Computed values

Compound; Symmetry; Functional; Result
RuNiIr; I4mm; SevenNet-0 (machine-learned potential); "shear modulus (VRH average) 60.82 GPa; E_VRH 171.5 GPa; second-order elastic constant C11 422.4 GPa; second-order elastic constant C12 261.0 GPa; second-order elastic constant C13 296.8 GPa; second-order elastic constant C33 321.4 GPa"
rhombohedral TlRb2CsCl6; R3; WC; "shear modulus (VRH average) 4.54 GPa; E_VRH 12.59 GPa; second-order elastic constant C44 4.39 GPa; transverse sound velocity v_t of the polycrystalline aggregate 1.152 km s⁻¹; θ_D^el 118.5 K"